Calculated properties

a-InGaZnO₄ model prepared by cooling at 270 K/ps, O atom (bonded to 2 Ga and 1 Zn; 3.80 Å from the defect) at interstitial H (charge -1; as a hydroxyl; nearest metals Zn at 2.5 Å, In at 2.5 Å, In at 2.7 Å, Zn at 2.7 Å and Zn at 2.8 Å) by r²SCAN (remark: such values missed their lab check; a learned potential made the glass; the structure isn't a minimum in HSE06; it may ionize in a larger cell; metals trap two of the electrons, and in HSE06 such forms are almost never as stable as charge +1; includes a lasting rearrangement of the glass; the sign means little, as η is near 1) → quadrupole coupling C_Q of ¹⁷O -4.12 MHz, field-gradient asymmetry η 0.94